Calculated properties

formula  symmetry  case  theory  remark  result
Ru2Co7Cu7  P3m1  Fe substituting for Co (site 6 of 7), 4.76% Fe  GGA-PBEsol  -  density of states within about 0.4 eV of the Fermi level 0.842 states/eV per atom; spin polarisation near the Fermi level -38.68 %; net spin moment of the cell 33.02 μB; largest spin moment on one atom 2.611 μB
ordered TaW0.5Mo0.5S4  P3m1  substitutional vanadium on the Ta site (site 1 of 2), 1 out of 6  HSE06 hybrid DFT  doubtful: the run may have ended in a false, metastable or unconverged electronic or spin state  density of states within about 0.4 eV of the Fermi level 0.109 states/eV per atom; spin polarisation near the Fermi level 3.62 %; net spin moment of the cell 0.430 μB